First-principles data

added Al atom in a-TiSi₂O₆, q = +3, EF = Eg/2 above the VBM, average of the lowest-energy sites of all cells
functional: DD-PBE0 on r2SCAN geometries
remark: not checked against measurements; a learned potential made the glass
dissolution energy with respect to a free Al atom: -7.06 eV

tantalum carbide in Fm-3m, no. 225, Si_Ta center, element-rich limits at μi = μi(pure element) or where a vacancy formation energy reaches zero, other compounds neglected
functional: r²SCAN
remark: not checked against measurements
defect formation energy of dissolved Si, Ta-rich chemical potentials, bulk Si reference: 2.73 eV
defect formation energy of dissolved Si, C-rich chemical potentials, bulk Si reference: 2.10 eV

pentatitanium trisilicide in P6₃/mcm, no. 193, Alᵢ center
functional: RPBE on r2SCAN geometries
remark: not checked against measurements; it pushes an atom of Si off its site
heat of solution of Al from bulk aluminum: 0.84 eV

interstitial Li in organosilicate glass (SiCOH) with CH₂ making up a quarter of the inter-silicon bridges, q = +1, EF = Eg/2 above the VBM, average of the lowest-energy sites of all cells
functional: r²SCAN
remark: not checked against measurements; the glass is a bond-switching model
heat of solution relative to bulk Li: -1.08 eV
dissolution energy with respect to a free Li atom: -2.65 eV

hydrogen-free a-SiOC containing 9 at.% carbon (Si₄₂C₁₀O₆₄ cell), one H2O molecule, min.-energy site, 1 cell, d(center–nearest atom) = 2.61 Å in pristine glass, min. contact d(H···O) = 2.09 Å
functional: rev-vdW-DF2 on r2SCAN+rVV10 geometries
remark: not checked against measurements; the glass is a bond-switching model; for the intact gas, which may also react with the glass
solution energy E_sol (gas-phase reference, negative = bound): -0.51 eV

Mo in Im-3m, F trapped at a vacancy, F next to 5 Mo, including the vacancy's formation, F taken from F2 gas
functional: PBEsol on rescaled r2SCAN geometries
remark: not checked against measurements
energy of solution ΔE_sol (ZPE not included): 1.20 eV
heat of solution with the ZPE correction calculated in r2SCAN: 1.21 eV

titanium monosilicide in Pnma, no. 62, Hᵢ center, energetically preferred site, H with 4 Ti and 4 Si neighbors, referenced to H₂ gas
functional: r²SCAN
remark: not checked against measurements
energy of solution ΔE_sol (ZPE not included): 0.22 eV
ZPE-corrected solution energy: 0.26 eV

titanium disilicide in Fddd, no. 70, In_Ti center, element-rich limits at μi = μi(pure element) or where a vacancy formation energy reaches zero, other compounds neglected
functional: r²SCAN
remark: not checked against measurements
defect formation energy of dissolved In, Ti-rich chemical potentials, bulk In reference: 4.40 eV
defect formation energy of dissolved In, Si-rich chemical potentials, bulk In reference: 2.82 eV

extra Sb atom in amorphous fluorosilicate glass (SiOF) with 7% F, q = +2, EF = Eg/2 above the VBM, average of the lowest-energy sites of all cells
functional: r2SCAN+rVV10 on r2SCAN geometries
remark: not checked against measurements; the glass is a bond-switching model
heat of solution relative to bulk Sb: 4.81 eV
dissolution energy with respect to a free Sb atom: 2.02 eV

organosilicate glass (SiCOH) with one methyl group to three Si (modelled as Si30C10O55H30), one NH3 molecule, at one cell's lowest site, centred 2.8 Å from the nearest atom of the undisturbed glass, closest contact H to O 2.44 Å
functional: rev-vdW-DF2 on r2SCAN+rVV10 geometries
remark: not checked against measurements; the glass is a bond-switching model
solution energy E_sol (gas-phase reference, negative = bound): -0.41 eV

added Ru atom in a-Zn₂SiO₄, q = -1, EF = Eg/2 above the VBM, average of the lowest-energy sites of all cells
functional: DD-PBE0 on r2SCAN geometries
remark: not checked against measurements; a learned potential made the glass; charge or spin leaves the guest in some cells; an electronic state is unsure
dissolution energy with respect to a free Ru atom: 0.12 eV

Si₃₂P₄O₇₄ model of phosphosilicate glass with one phosphorus atom per eight silicon atoms, one Cl2 molecule, min.-energy site, 1 cell, d(center–nearest atom) = 3.07 Å in pristine glass, min. contact d(Cl···O) = 3.00 Å
functional: rev-vdW-DF2 on r2SCAN+rVV10 geometries
remark: not checked against measurements; the glass is a bond-switching model
solution energy E_sol (gas-phase reference, negative = bound): -0.56 eV

molybdenum mononitride in Pnma, no. 62, Co_Mo center, element-rich limits at μi = μi(pure element) or where a vacancy formation energy reaches zero, other compounds neglected
functional: r²SCAN
remark: not checked against measurements; the perfect host can distort, which makes this less sure
defect formation energy of dissolved Co, Mo-rich chemical potentials, bulk Co reference: 1.22 eV
defect formation energy of dissolved Co, N-rich chemical potentials, bulk Co reference: 0.20 eV

added Al atom in a-Ta₇₅Si₂₅, relaxation started from the biggest holes in the network, averaged over sites
functional: r²SCAN
remark: not checked against measurements; a learned potential made the glass
heat of solution relative to bulk Al: 0.96 eV

added Cu atom in a-Na₂Si₂O₅, q = 0, average of the lowest-energy sites of the cells
functional: HSE06 on r2SCAN geometries
remark: not checked against measurements; a learned potential made the glass; charge or spin leaves the guest in some cells; an electronic state is unsure
dissolution energy with respect to a free Cu atom: -0.54 eV

dititanium nitride in P4₂/mnm, no. 136, Fᵢ center, ground-state configuration, F adjacent to 6 Ti and 2 N, for HF reacting to give dissolved F and free H₂
functional: r²SCAN
remark: not checked against measurements
energy of solution ΔE_sol (ZPE not included): -0.04 eV
ZPE-corrected solution energy: -0.10 eV

OsAl in Pm-3m, interstitial Cl, most stable site, Cl next to 2 Al and 4 Os, Cl taken from HCl with release of H2
functional: r2SCAN+rVV10 on rescaled r2SCAN geometries
remark: not checked against measurements
energy of solution ΔE_sol (ZPE not included): 6.78 eV
heat of solution with the ZPE correction calculated in r2SCAN: 6.80 eV

molybdenum monocarbide in P-6m2, no. 187, Al_C center
functional: PBEsol on r2SCAN geometries
remark: not checked against measurements
Al impurity formation energy, referenced to bulk Al and diamond: 5.44 eV

scandium trialuminide in Pm-3m, no. 221, Mn_Sc center, element-rich limits at μi = μi(pure element) or where a vacancy formation energy reaches zero, other compounds neglected
functional: r²SCAN
remark: not checked against measurements
defect formation energy of dissolved Mn, Al-rich chemical potentials, bulk Mn reference: -0.21 eV
defect formation energy of dissolved Mn, Sc-rich chemical potentials, bulk Mn reference: 1.75 eV

hafnium carbide in Fm-3m, no. 225, Cu_Hf center, element-rich limits at μi = μi(pure element) or where a vacancy formation energy reaches zero, other compounds neglected
functional: optB86b-vdW on r2SCAN geometries
remark: not checked against measurements
defect formation energy of dissolved Cu, Hf-rich chemical potentials, bulk Cu reference: 6.40 eV
defect formation energy of dissolved Cu, C-rich chemical potentials, bulk Cu reference: 4.98 eV

ruthenium monosilicide in Pm-3m, no. 221, B trapped at a vacancy of Si, B adjacent to 4 Ru and 1 Si, including the cost of creating the vacancy, B₂H₆ as B source with H₂ as by-product, elemental reservoir for the removed Si
functional: r2SCAN+rVV10 on rescaled r2SCAN geometries
remark: not checked against measurements
energy of solution ΔE_sol (ZPE not included): 1.71 eV
heat of solution with the ZPE correction calculated in r2SCAN: 1.36 eV

an extra Ni atom in amorphous Al2O3, charge +1, Fermi level at mid-gap, mean over cells' lowest sites
functional: HSE06 on r2SCAN geometries
remark: not checked against measurements; a learned potential made the glass; the glass settled further in some cells
dissolution energy with respect to a free Ni atom: -2.83 eV

copper dialuminide in I4/mcm, no. 140, Ti_Al center
functional: PBEsol on r2SCAN geometries
remark: not checked against measurements
Ti impurity formation energy, referenced to bulk Ti and bulk Al: -0.19 eV

an extra K atom in organosilicate glass (SiCOH) with CH2 as a quarter of its bridges, charge +1, Fermi level at mid-gap, mean over cells' lowest sites
functional: r2SCAN+rVV10 on r2SCAN geometries
remark: not checked against measurements; the glass is a bond-switching model
heat of solution relative to bulk K: -1.80 eV
dissolution energy with respect to a free K atom: -2.71 eV